1. Al4NP2Sb (P-4m2): HSE03 elastic Debye temperature 476.8 K